Computed values

r2SCAN+rVV10 run on triclinic C13H14Cl2N2O2RuS (P-1, #2) finished: mean Bader basin volume (Cl) = 31.7 Å³
r2SCAN run on trigonal calcium gold zinc arsenide Ca3Au2Zn2As4 (P-3m1, #164) finished: mean Bader basin volume (Ca) = 14.0 Å³, mean Bader basin volume (Au) = 26.2 Å³, mean Bader basin volume (Zn) = 16.3 Å³, mean Bader basin volume (As) = 28.7 Å³
r2SCAN run on orthorhombic iron iridium boride Fe2IrB (Cmcm, #63) finished: mean Bader basin volume (Fe) = 9.5 Å³, mean Bader basin volume (Ir) = 16.6 Å³, mean Bader basin volume (B) = 7.5 Å³
r2SCAN+rVV10 run on C14H16CuN8O10 (P-1) finished: mean Bader basin volume (Cu) = 9.4 Å³, mean Bader basin volume (C) = 8.3 Å³, mean Bader basin volume (O) = 15.7 Å³, mean Bader basin volume (N) = 13.1 Å³, mean Bader basin volume (H) = 3.3 Å³
r2SCAN+rVV10 run on rhombohedral yttrium indium gallium iodide YInGa2I6 (R3, #146) finished: mean Bader basin volume (Y) = 16.1 Å³, mean Bader basin volume (In) = 32.2 Å³, mean Bader basin volume (Ga) = 24.0 Å³, mean Bader basin volume (I) = 50.9 Å³
r2SCAN run on orthorhombic Sr-Au-In compound Sr3Au2In3 (Cmcm, #63) finished: mean Bader basin volume (Sr) = 21.3 Å³, mean Bader basin volume (Au) = 33.7 Å³, mean Bader basin volume (In) = 33.0 Å³
r2SCAN+U+rVV10 run on orthorhombic silver manganese bromide Ag2MnBr6 (Pnnm, #58) finished: mean Bader basin volume (Ag) = 17.6 Å³, mean Bader basin volume (Mn) = 11.6 Å³, mean Bader basin volume (Br) = 32.0 Å³
r2SCAN run on tetragonal Cr-Ag-Au compound CrAgAu6 (P4/mmm, #123) finished: mean Bader basin volume (Cr) = 11.3 Å³, mean Bader basin volume (Ag) = 15.3 Å³, mean Bader basin volume (Au) = 18.6 Å³
r2SCAN run on tetragonal cerium rhodium silicide CeRh2Si2 (I4/mmm, #139) finished: mean Bader basin volume (Ce) = 19.0 Å³, mean Bader basin volume (Rh) = 18.5 Å³, mean Bader basin volume (Si) = 14.2 Å³
r2SCAN run on orthorhombic Hf-Rh-Au compound Hf5Rh6Au (Immm, #71) finished: mean Bader basin volume (Hf) = 12.7 Å³, mean Bader basin volume (Rh) = 19.7 Å³, mean Bader basin volume (Au) = 20.2 Å³
r2SCAN run on tetragonal Mg-Ag-Al compound Mg5Ag4Al (P4/mmm, #123) finished: mean Bader basin volume (Mg) = 6.3 Å³, mean Bader basin volume (Ag) = 29.9 Å³, mean Bader basin volume (Al) = 31.0 Å³
r2SCAN run on hexagonal Fe-Os-Be compound FeOs2Be3 (P63/mmc, #194) finished: mean Bader basin volume (Fe) = 14.8 Å³, mean Bader basin volume (Os) = 19.6 Å³, mean Bader basin volume (Be) = 1.9 Å³
r2SCAN run on Y2AgGa3 (P3m1) finished: mean Bader basin volume (Y) = 16.3 Å³, mean Bader basin volume (Ag) = 23.9 Å³, mean Bader basin volume (Ga) = 22.9 Å³
r2SCAN+rVV10 run on triclinic C19H17N3 (P-1, #2) finished: mean Bader basin volume (C) = 10.7 Å³, mean Bader basin volume (H) = 6.5 Å³, mean Bader basin volume (N) = 12.8 Å³
r2SCAN run on HfTi2Ni4Sb4 (I-42m) finished: mean Bader basin volume (Hf) = 14.1 Å³, mean Bader basin volume (Ti) = 10.9 Å³, mean Bader basin volume (Ni) = 16.1 Å³, mean Bader basin volume (Sb) = 26.7 Å³
r2SCAN run on Ca2Rh2Zn (C2/c) finished: mean Bader basin volume (Ca) = 14.2 Å³, mean Bader basin volume (Rh) = 27.1 Å³, mean Bader basin volume (Zn) = 19.1 Å³
r2SCAN+rVV10 run on monoclinic cesium erbium scandium telluride Cs3ErSc2Te6 (C2/m, #12) finished: mean Bader basin volume (Cs) = 38.7 Å³, mean Bader basin volume (Er) = 17.1 Å³, mean Bader basin volume (Sc) = 12.2 Å³, mean Bader basin volume (Te) = 46.4 Å³
r2SCAN+rVV10 run on triclinic Tl2SiSeS2 (P-1, #2) finished: mean Bader basin volume (Tl) = 30.4 Å³, mean Bader basin volume (Si) = 6.4 Å³, mean Bader basin volume (Se) = 34.1 Å³, mean Bader basin volume (S) = 29.4 Å³
r2SCAN run on orthorhombic strontium magnesium nitride Sr2MgN2 (Ibam, #72) finished: mean Bader basin volume (Sr) = 18.3 Å³, mean Bader basin volume (Mg) = 5.3 Å³, mean Bader basin volume (N) = 21.7 Å³
r2SCAN run on α-AgVO3 (C2/c, #15) finished: mean Bader basin volume (Ag) = 18.4 Å³, mean Bader basin volume (V) = 7.7 Å³, mean Bader basin volume (O) = 15.3 Å³
r2SCAN run on trigonal CrAm6Si2S14 (P3, #143) finished: mean Bader basin volume (Cr) = 9.9 Å³, mean Bader basin volume (Am) = 20.1 Å³, mean Bader basin volume (Si) = 5.4 Å³, mean Bader basin volume (S) = 25.9 Å³
r2SCAN run on orthorhombic La-Rh-Sn compound La4RhSn8 (Pmm2, #25) finished: mean Bader basin volume (La) = 24.3 Å³, mean Bader basin volume (Rh) = 22.8 Å³, mean Bader basin volume (Sn) = 31.4 Å³
r2SCAN+rVV10 run on In2Se3 (C2/m) finished: mean Bader basin volume (In) = 16.8 Å³, mean Bader basin volume (Se) = 32.2 Å³
r2SCAN+rVV10 run on C19H17NS2 (P-1) finished: mean Bader basin volume (C) = 10.8 Å³, mean Bader basin volume (H) = 6.5 Å³, mean Bader basin volume (N) = 14.9 Å³, mean Bader basin volume (S) = 25.9 Å³
r2SCAN+rVV10 run on triclinic C15H6BrF4N (P-1, #2) finished: mean Bader basin volume (C) = 9.7 Å³, mean Bader basin volume (H) = 6.4 Å³, mean Bader basin volume (N) = 23.4 Å³, mean Bader basin volume (Br) = 35.0 Å³, mean Bader basin volume (F) = 14.2 Å³
r2SCAN run on monoclinic niobium sulfide Nb2S3 (C2/m, #12) finished: mean Bader basin volume (Nb) = 13.1 Å³, mean Bader basin volume (S) = 21.4 Å³
r2SCAN+U run on rhombohedral cesium neptunium bromide CsNpBr6 (R-3m, #166) finished: mean Bader basin volume (Cs) = 41.0 Å³, mean Bader basin volume (Np) = 18.4 Å³, mean Bader basin volume (Br) = 41.9 Å³
r2SCAN run on T1-Mo5Si3 finished: mean Bader basin volume (Mo) = 14.5 Å³, mean Bader basin volume (Si) = 13.8 Å³
r2SCAN run on tetragonal cerium platinum boride CePt3B (P4mm, #99) finished: mean Bader basin volume (Ce) = 17.5 Å³, mean Bader basin volume (Pt) = 19.2 Å³, mean Bader basin volume (B) = 6.9 Å³
r2SCAN run on PdAsO4·H2O (C2/c) finished: mean Bader basin volume (Pd) = 12.7 Å³, mean Bader basin volume (H) = 1.5 Å³, mean Bader basin volume (As) = 7.8 Å³, mean Bader basin volume (O) = 14.7 Å³
r2SCAN run on tetragonal neodymium ruthenium silicide NdRu2Si2 (I4/mmm, #139) finished: mean Bader basin volume (Nd) = 18.5 Å³, mean Bader basin volume (Ru) = 19.4 Å³, mean Bader basin volume (Si) = 14.6 Å³
r2SCAN run on monoclinic Mg-In-Sn compound Mg5In5Sn2 (C2/m, #12) finished: mean Bader basin volume (Mg) = 8.5 Å³, mean Bader basin volume (In) = 32.4 Å³, mean Bader basin volume (Sn) = 39.8 Å³